Simulation summary

crystal  space group  method  remark  energy of mixing from NaH and LiH in the Fm-3m structure [meV/atom]
tetragonal ordered Na0.5Li0.5H  P4/mmm  PET-OMAD-S (machine-learned potential)  -  65.51
cubic ordered Na0.75Li0.25H  Pm-3m  DFT (PBE)  doubtful: the cell and its end members may not have kept one structure  43.42